[DFT (r2SCAN)] CaNiGe2 [#63], (110) surface plane: adsorption energy of the undissociated H2 molecule with the r²SCAN meta-GGA = -0.11 eV
[DFT (r2SCAN)] molybdenum dioxide [#4], (10-1) surface plane: adsorption energy of the undissociated H2 molecule with the r²SCAN meta-GGA = -0.27 eV
[DFT (r2SCAN)] Cs2Ta3W3Te4S8 [#25], (100) surface plane: adsorption energy of the undissociated H2 molecule with the r²SCAN meta-GGA = -0.06 eV
[DFT (r2SCAN)] Rh2SnTe [#11], (001) surface plane: adsorption energy of the undissociated H2 molecule with the r²SCAN meta-GGA = -0.45 eV